First-principles data

## delafossite AgRhO$_2$(01$\bar{1}$2) slab (space group R$\bar{3}$m, rhombohedral)
RPBE results
adsorption energy of H by RPBE: -0.16 eV

## Pd2PtGe3 (space group Pnma), (011) surface
RPBE results
adsorption energy of H by RPBE: -0.01 eV

## tetragonal Ta$_8$Nb$_8$InSe$_6$S(001) slab (space group P4mm, tetragonal), slab: large
RPBE results
remark: relaxed again to a c axis 29% longer than its try's
adsorption energy of H by RPBE: 0.21 eV

## orthorhombic NiIn$_3$(010) slab (space group Cmcm, orthorhombic)
RPBE results
remark: relaxed again to a volume 8% larger than its try's
adsorption energy of H by RPBE: 0.22 eV

## V5Mn4FeCu2 (space group Pmma), (001) surface, slab: large
RPBE results
adsorption energy of H by RPBE: -0.18 eV
adsorption energy of S by RPBE: -1.11 eV
adsorption energy of H less that of S by RPBE: 0.93 eV

## tetragonal NiIrSi$_4$(101) slab (space group P4/mmm, tetragonal), slab: large
RPBE results
adsorption energy of H by RPBE: 0.04 eV

## orthorhombic Pt$_5$Cu(131) slab (space group Cmmm, orthorhombic)
RPBE results
adsorption energy of H by RPBE: -0.40 eV
adsorption energy of CH3 by RPBE: 0.56 eV
adsorption energy of H less that of CH3 by RPBE: -0.96 eV

## ThCr2Si2-type PrCo2P2, (0 0 1) facet
RPBE results
adsorption energy of H by RPBE: -0.48 eV
adsorption energy of N by RPBE: -0.36 eV
adsorption energy of H less that of N by RPBE: -0.13 eV

## MgNi3Ga2 (space group P-3m1), (10-12) surface
RPBE results
adsorption energy of H by RPBE: -0.40 eV
adsorption energy of CH3 by RPBE: 0.96 eV
adsorption energy of H less that of CH3 by RPBE: -1.36 eV

## orthorhombic Li$_2$WReN$_4$(100) slab (space group Pmma, orthorhombic), slab: large
RPBE results
adsorption energy of H by RPBE: -1.20 eV

## Sc5Se6S2 (space group R-3m), (01-12) surface
RPBE results
adsorption energy of H by RPBE: 0.10 eV

## trigonal CoNiSn$_3$(0001) slab (space group P$\bar{3}$m1, trigonal)
RPBE results
adsorption energy of H by RPBE: 0.14 eV